DFT results

Calculations on the Hf-Sc-Zn-Al compound HfSc₃Zn₂Al₆ (R3m) with MS0 (remark: doubtful: it includes the strain energy of another functional's geometry) yield an alloy formation enthalpy from the R3̄m parent compounds Sc₂ZnAl₃ and Hf₂ZnAl₃ of 12.96 meV per atom.